- Y5GaN6 (P2/m): r2SCAN meta-GGA E_f -1.58 eV/atom
- FeBe3 (P4/mmm): HSE06 hybrid DFT (remark: not the ground state; doubtful: it relaxed to a cell whose proportions differ from the given one's by over 8%) electronic density of states near the Fermi level (within about 0.4 eV) 0.234 states/eV per atom, largest single-site spin moment (m_max) 2.384 Bohr magnetons